At the PET-MAD-S 1.6 (machine-learned potential) level, Cd6SnSb (P4/mmm) shows a formation energy from the elements of 0.12 eV per atom.
At the r²SCAN level, a (110) film of Cr2Al (about 8 Å thick) (remark: doubtful) shows a density of states N(E) averaged over approximately E_F ± 0.2 eV of 0.581 states/eV per atom.
At the PBEsol level, a neutral Mo vacancy in WMoN2 (P63/mmc) (32-atom cell) shows a mean outward displacement of first-shell atoms from the defect site of 0.020 Å and a maximum displacement of a host atom from its unrelaxed position of 0.155 Å.
At the LDA level, an ultrathin sheet of BiSb₃Te₆ shows an EA of 4.49 eV.